Task: estimate the r2SCAN meta-GGA result for the (010) surface of BeZr4Ta2Br12 (space group P-1).
Answer: H$_2$ adsorption energy ΔE$_{ads}$ in the molecular state from r2SCAN -0.23 eV

Task: estimate the r2SCAN meta-GGA result for the (110) surface plane of AlTa$_2$O$_6$ (space group P4$_2$/mnm, no. 136).
Answer: H$_2$ adsorption energy ΔE$_{ads}$ in the molecular state from r2SCAN -0.19 eV

Q: What does r2SCAN meta-GGA give for the (111) surface plane of Hf$_6$Zn$_6$N (space group Fd-3m, no. 227)?
A: The H$_2$ adsorption energy ΔE$_{ads}$ in the molecular state from r2SCAN is -0.43 eV.

Task: estimate the r2SCAN meta-GGA result for the (111) surface plane of Y$_4$Hf$_3$O$_{12}$ (space group P-1, no. 2).
Answer: H$_2$ adsorption energy ΔE$_{ads}$ in the molecular state from r2SCAN -0.11 eV

Task: estimate the r2SCAN meta-GGA result for the (110) surface plane of LiRhZnGe (space group F-43m, no. 216).
Answer: H$_2$ adsorption energy ΔE$_{ads}$ in the molecular state from r2SCAN -0.06 eV

Q: What does r2SCAN meta-GGA give for the (111) surface of LiIrAl2 (space group Fm-3m)?
A: The H$_2$ adsorption energy ΔE$_{ads}$ in the molecular state from r2SCAN is -0.08 eV.

Task: estimate the r2SCAN meta-GGA result for the (100) surface plane of La$_3$Ti$_4$O$_{12}$ (space group Im-3, no. 204).
Answer: H$_2$ adsorption energy ΔE$_{ads}$ in the molecular state from r2SCAN -0.11 eV

Q: What does r2SCAN meta-GGA give for the (-212) surface plane of Y$_6$Mg$_3$O$_2$N$_2$Se$_6$F$_2$ (space group P-1, no. 2)?
A: The H$_2$ adsorption energy ΔE$_{ads}$ in the molecular state from r2SCAN is -0.15 eV.

Q: What does r2SCAN meta-GGA give for the (10-14) surface plane of TiCrC$_2$ (space group R-3m, no. 166)?
A: The H$_2$ adsorption energy ΔE$_{ads}$ in the molecular state from r2SCAN is -0.15 eV.

Q: What does r2SCAN meta-GGA give for the (001) surface plane of Ra$_3$Pb$_2$O$_3$ (space group P4/nmm, no. 129)?
A: The H$_2$ adsorption energy ΔE$_{ads}$ in the molecular state from r2SCAN is -0.10 eV.

Task: estimate the r2SCAN meta-GGA result for the (11-20) surface plane of MgRh$_2$Ge$_2$ (space group P-3m1, no. 164).
Answer: H$_2$ adsorption energy ΔE$_{ads}$ in the molecular state from r2SCAN -0.06 eV

Task: estimate the r2SCAN meta-GGA result for the (010) surface plane of NiCu$_5$SnGe (space group Pm, no. 6).
Answer: H$_2$ adsorption energy ΔE$_{ads}$ in the molecular state from r2SCAN -0.23 eV

Task: estimate the r2SCAN meta-GGA result for the (001) surface of Ag3CrF6 (space group P21/c).
Answer: H$_2$ adsorption energy ΔE$_{ads}$ in the molecular state from r2SCAN -0.22 eV

Q: What does r2SCAN meta-GGA give for the (21-31) surface plane of Sc$_7$AlO$_{12}$ (space group R-3, no. 148)?
A: The H$_2$ adsorption energy ΔE$_{ads}$ in the molecular state from r2SCAN is -0.23 eV.

Q: What does r2SCAN meta-GGA give for the (110) surface of Nb4VS4 (space group I4/m)?
A: The H$_2$ adsorption energy ΔE$_{ads}$ in the molecular state from r2SCAN is -0.28 eV.

Q: What does r2SCAN meta-GGA give for the (001) surface plane of Sc$_3$GeS$_2$ (space group I4/mmm, no. 139)?
A: The H$_2$ adsorption energy ΔE$_{ads}$ in the molecular state from r2SCAN is -0.12 eV.

Q: What does r2SCAN meta-GGA give for the (111) surface plane of MgNi$_3$N (space group Pm-3m, no. 221)?
A: The H$_2$ adsorption energy ΔE$_{ads}$ in the molecular state from r2SCAN is -0.09 eV.

Q: What does r2SCAN meta-GGA give for the (112) surface plane of NbPt$_3$ (space group I4/mmm, no. 139)?
A: The H$_2$ adsorption energy ΔE$_{ads}$ in the molecular state from r2SCAN is -0.34 eV.

Q: What does r2SCAN meta-GGA give for the (311) surface plane of Hf$_2$TiO$_6$ (space group Pbcn, no. 60)?
A: The H$_2$ adsorption energy ΔE$_{ads}$ in the molecular state from r2SCAN is -0.26 eV.

Task: estimate the r2SCAN meta-GGA result for the (111) surface plane of LiRhZnSn (space group F-43m, no. 216).
Answer: H$_2$ adsorption energy ΔE$_{ads}$ in the molecular state from r2SCAN -0.15 eV

Q: What does r2SCAN meta-GGA give for the (010) surface plane of Zn$_3$WN$_4$ (space group Pmn2$_1$, no. 31)?
A: The H$_2$ adsorption energy ΔE$_{ads}$ in the molecular state from r2SCAN is -0.11 eV.

Task: estimate the r2SCAN meta-GGA result for the (10-1) surface plane of Ba$_2$MnO$_3$ (space group C2/c, no. 15).
Answer: H$_2$ adsorption energy ΔE$_{ads}$ in the molecular state from r2SCAN -0.09 eV

Task: estimate the r2SCAN meta-GGA result for the (131) surface plane of LaRhGe$_2$ (space group Cmcm, no. 63).
Answer: H$_2$ adsorption energy ΔE$_{ads}$ in the molecular state from r2SCAN -0.14 eV

Q: What does r2SCAN meta-GGA give for the (101) surface plane of MoO$_2$ (space group I4$_1$/a, no. 88)?
A: The H$_2$ adsorption energy ΔE$_{ads}$ in the molecular state from r2SCAN is -0.29 eV.

Q: What does r2SCAN meta-GGA give for the (011) surface plane of Ni$_2$SnSb (space group Pmma, no. 51)?
A: The H$_2$ adsorption energy ΔE$_{ads}$ in the molecular state from r2SCAN is -0.14 eV.

Task: estimate the r2SCAN meta-GGA result for the (111) surface plane of Ag$_2$S (space group P2$_1$2$_1$2$_1$, no. 19).
Answer: H$_2$ adsorption energy ΔE$_{ads}$ in the molecular state from r2SCAN -0.07 eV

Q: What does r2SCAN meta-GGA give for the (101) surface of TlHf2S4 (space group P21/m)?
A: The H$_2$ adsorption energy ΔE$_{ads}$ in the molecular state from r2SCAN is -0.10 eV.

Task: estimate the r2SCAN meta-GGA result for the (110) surface plane of Sc$_4$Ir$_3$Hg$_2$ (space group I4/mmm, no. 139).
Answer: H$_2$ adsorption energy ΔE$_{ads}$ in the molecular state from r2SCAN -0.17 eV

Task: estimate the r2SCAN meta-GGA result for the (110) surface plane of Ni$_2$ZnGa (space group Fm-3m, no. 225).
Answer: H$_2$ adsorption energy ΔE$_{ads}$ in the molecular state from r2SCAN -0.14 eV

Task: estimate the r2SCAN meta-GGA result for the (110) surface plane of Y$_3$GaO$_6$ (space group Cmc2$_1$, no. 36).
Answer: H$_2$ adsorption energy ΔE$_{ads}$ in the molecular state from r2SCAN -0.13 eV

Task: estimate the r2SCAN meta-GGA result for the (100) surface of Hf6TiN8 (space group Fm-3m).
Answer: H$_2$ adsorption energy ΔE$_{ads}$ in the molecular state from r2SCAN -0.18 eV

Q: What does r2SCAN meta-GGA give for the (102) surface plane of FeAsP (space group P2$_1$2$_1$2$_1$, no. 19)?
A: The H$_2$ adsorption energy ΔE$_{ads}$ in the molecular state from r2SCAN is -0.76 eV.